Simulation summary

BaSSe (Cc, #9) / DFT-PBE / mean nearest-neighbour (NN) separation for sulfur: 2.292 Å / mean nearest-neighbour (NN) separation for selenium: 2.292 Å